DFT results

At the TASK on r2SCAN+rVV10 geometries level, a shorted metal-ferroelectric-metal structure of Pca2_1 Hf₀.₅Zr₀.₅O₂(111) with Ru(0001) as top and bottom electrodes (6 cation planes thick, ordered alloy, hcp Ru strained to fit the film, abrupt single-domain model, polarization counted from cubic fluorite, with 1/2 O removed for each outermost cation at its top interface, at the top electrode) (remark: the same calculation in r2SCAN+rVV10 missed its lab check; includes any change in the interface's bonding) shows an n-type Schottky barrier for P away from the electrode relative to P toward it of 0.03 eV.

According to r2SCAN with semicore states, an In atom (bonded to 5 O at 2.11 to 2.17 Å) in amorphous InGaZnO4 of low density (5.53 g/cm³) (defect-free, quenched sample 4) (remark: such values missed their lab check, which had only other elements; a learned potential made the glass) has a ¹¹⁵In quadrupole coupling C_Q (eQV_zz/h) of 204 MHz.